Calculated properties

Sr₁₉Ga₉N₉ (space group C2/m), (100) facet
functional: r2SCAN+rVV10
γ_surf: 0.72 J/m²

CeIrSi (space group P2₁3)
functional: DFT (r2SCAN)
formation energy E_f of the most favorable swap defect between two different elements: 2.48 eV

AgZnB4C16N16 (space group C2/m), (10-1) surface
functional: r2SCAN+rVV10
γ_surf: 0.22 J/m²

ScMn4P2 (space group P42/mnm)
functional: DFT (r2SCAN)
specific surface energy of the easiest face in its most favourable termination: 1.18 J/m²
electron work function for the energetically most favorable surface orientation and termination: 4.00 eV

Ba2AuBi (space group Fm-3m), neutral Ba vacancy
functional: r2SCAN+rVV10
total magnetic moment difference (cell with one vacancy minus perfect cell): 0.00 μB

dehydroxylated pyrophyllite (Al2Si4O11) (space group P-1)
functional: the RPA on parting layers (on PBEsol's orbitals, with r2SCAN+D4's spacing and relaxation)
RPA exfoliation energy: 8.0 meV/Å²

Ta₅N₆ (space group P6₃/mcm), (112̄3) facet
functional: DFT-PBEsol
work function: 3.90 eV

Tl₃NbSe₄ (space group I4̄3m)
functional: r2SCAN+rVV10
G-modulus: 8 GPa
tensile modulus: 21 GPa